DFT results

rhombohedral perovskite LaAlO3, bismuth incorporated on the aluminum sublattice, on 1 of 8 sublattice sites
functional: DFT (PBEsol)
ΔE_sub: 8.67 eV

Ni8ZnHg5Ge2 (Amm2)
functional: DFT (r2SCAN)
mean Hg–neighbor distance (12 nearest neighbors): 2.800 Å

YAu4Zn3 (R-3m)
functional: hybrid DFT (HSE06)
N(E) within ~0.4 eV of EF: 0.322 states/eV per atom

Hf3ZrS5Te3 (Pm), bismuth incorporated on the tellurium sublattice (next to 2 Hf and 1 Zr), on 1 of 6 sublattice sites
functional: r2SCAN+rVV10
remark: doubtful: it includes the strain energy of another functional's geometry
ΔE_sub: 1.50 eV

Ag2CuSnSe4 (I-42m), (100) face, 14.2 Å thick
functional: hybrid DFT (HSE06)
calculated band gap: 0.00 eV

Zr2FePd (P4/mmm), (110) face, 4.5 Å thick
functional: DFT (r2SCAN)
N(E) within ~0.2 eV of EF: 0.773 states/eV per atom
spin polarisation near the Fermi level: -17.88 %
maximum local spin moment: 2.136 μ_B

wolframite-type ScTaO4 (P2/c), indium incorporated on the tantalum sublattice, on 1 of 8 sublattice sites
functional: r2SCAN+rVV10
total spin moment ms of the cell: 2 μ_B
maximum local spin moment: 0.743 μ_B

Hf2Nb2SeS3Te4 (P1)
functional: PBEsol+DMFT
long-time d-shell moment in the paramagnet (maximum over sites): 0.279 μ_B
max. instantaneous d moment: 1.743 μ_B
mass enhancement factor: 1.149

Cs3K2LiBi2 (R-3m)
functional: hybrid DFT (HSE06)
formation energy from the elements: -0.46 eV/atom

Ti4Co7Ge6 (Im-3m), zinc incorporated on the cobalt sublattice (4-fold site), on 1 of 14 sublattice sites
functional: DFT (r2SCAN)
cell parameter a: 7.617 Å
mean dopant–neighbour distance over the 4 closest atoms: 2.452 Å
change in cell volume per atom: 1.038 %

Ca3Ag2Al7 (R-3m)
functional: r2SCAN-L
N(E) within ~0.4 eV of EF: 0.386 states/eV per atom

PdNi7GeSi7 (Pm), neutral vacancy on the silicon sublattice (site 3 of 7), simulation box of 32 atoms
functional: DFT (r2SCAN)
N(E) within ~0.4 eV of EF: 0.290 states/eV per atom

CsKAgSb (Ama2), neutral vacancy on the potassium sublattice, simulation box of 32 atoms
functional: DFT (r2SCAN)
maximum local spin moment: 0.109 μ_B

Sc5Sb4Se (Immm), neutral selenium-on-antimony antisite defect (site 2 of 2), simulation box of 30 atoms
functional: DFT (PBEsol)
N(E) within ~0.4 eV of EF: 0.345 states/eV per atom

LiYbS2 (R-3m), Te substituting for S, 1 in 14
functional: DFT (r2SCAN)
cell parameter a: 3.892 Å
lattice parameter c: 18.51 Å
mean dopant–neighbour distance over the 6 closest atoms: 2.961 Å
change in cell volume per atom: 3.015 %

Na2UO3 (C2/m), (010) face, 10.2 Å thick
functional: DFT (PBEsol)
maximum local spin moment: 1.487 μ_B

Cu3Au-type Ni3In, tungsten incorporated on the indium sublattice, on 1 of 8 sublattice sites
functional: DFT (LDA)
N(E) within ~0.4 eV of EF: 1.138 states/eV per atom
total spin moment ms of the cell: 0.002 μ_B
maximum local spin moment: 0.000 μ_B

Ba2WO3F4 (Cc), phosphorus incorporated on the oxygen sublattice (site 2 of 3), on 1 of 12 sublattice sites
functional: DFT (PBEsol)
total spin moment ms of the cell: 1 μ_B
maximum local spin moment: 0.341 μ_B

Fe5Co4Ge (C2/m)
functional: DFT (PBEsol)
mean atomic volume: 11.1 Å³ per atom

RhNi3 (Pm-3m)
functional: DFT (PBEsol)
lowest ω_opt(Γ) (< 0 if imaginary): 181.1 cm-1

La5Rh2Au (Fmmm), neutral vacancy on the rhodium sublattice (site 1 of 2), simulation box of 32 atoms
functional: DFT (r2SCAN)
mean outward relaxation of the nearest neighbours around the defect: 0.073 Å
maximum atomic displacement in the host lattice: 0.192 Å

Y3RuO7 (C2221), rhodium incorporated on the ruthenium sublattice, on 1 of 4 sublattice sites
functional: DFT (PBEsol)
remark: not the ground state; doubtful
maximum local spin moment: 1.575 μ_B

BeAgVO4 (I-4), neutral vacancy on the silver sublattice, simulation box of 35 atoms
functional: DSH
total spin moment ms of the cell: 1 μ_B
maximum local spin moment: 0.144 μ_B

TiRh2Al3 (P4/mmm)
functional: DFT (r2SCAN)
mean atomic volume: 14.2 Å³ per atom

MgCN2 (P63/mmc), gold incorporated on the magnesium sublattice, on 1 of 18 sublattice sites
functional: DD-RSH-CAM
remark: doubtful
calculated widest gap in the density of states around EF: 3.372 eV

NiB4 (R-3m), (11-20) face, 8.7 Å thick
functional: PET-OMat-S (machine-learned potential)
specific surface energy: 2.00 J/m²

BaMn2Al9 (P6/mmm)
functional: PBEsol+DMFT
long-time d-shell moment in the paramagnet (maximum over sites): 1.063 μ_B
max. instantaneous d moment: 2.074 μ_B

Ba5Sr4Mg (P4/mmm)
functional: r2SCAN+SOC
N(E) within ~0.2 eV of EF: 1.283 states/eV per atom

Hf2TiSiO8 (Cmm2)
functional: DFT (r2SCAN)
cell parameter a: 6.481 Å
unit cell dimension b: 6.531 Å
lattice parameter c: 6.058 Å

SrNiSi2, (11-20) film, about 10 Å thick (on the ordered crystal's own axes), with Pd for the outermost Ni
functional: DFT (r2SCAN)
remark: doubtful
N(E) within ~0.2 eV of EF: 0.364 states/eV per atom

Pt2NiCuAl6 (P3m1), (11-20) surface, 8.3 Å film
functional: DFT (r2SCAN)
specific surface energy: 1.55 J/m²

Ti2Cr (I4/mmm), (101) face, 5.8 Å thick
functional: DFT (PBEsol)
work function: 3.41 eV